First-principles data

When cleavage fracture on a (111) plane decorated with La_Ir substitutional defects in Ir (Fm3̄m) (3.91 La per nm² or 1 per 4 primitive cells of the plane, neutral cell, cut between atomic planes 2.22 Å apart) is calculated with r2SCAN+rVV10 on r2SCAN geometries (remark: not checked against measurements; r2SCAN probably overstates the clean faces' magnetism), the relaxed work of separation (both faces together) is 3.20 J/m². When the reaction N-GaMe2* + N → N-GaMe(CH2)* + NH (hydrogen abstraction by a radical; following N-H* + GaMe3 → N-GaMe2* + CH4; the grafted Ga is bonded to one N and one NH2 of the surface) on (NH₂ + H)/GaN(101̄0) at a coverage of one NH₂ on each surface Ga and one H on each surface N (0.99 nm² cell) is calculated with RPBE//r2SCAN+rVV10 (remark: not checked against measurements; no other adsorption site was searched), the adsorption energy before reaction (negative if bound) is 0.02 eV.